Ti3TaSn2 (P-3m1), neutral Ta vacancy, 54-atom cell
functional: r2SCAN
mean outward NN displacement Δr around the defect: -0.010 angstrom
maximum host-atom displacement Δr_max: 0.051 angstrom

SrSn2 (P-3m1), As substituting for Sn, 1 in 18
functional: PBEsol
density of states within about 0.4 eV of the Fermi energy: 0.217 states/eV per atom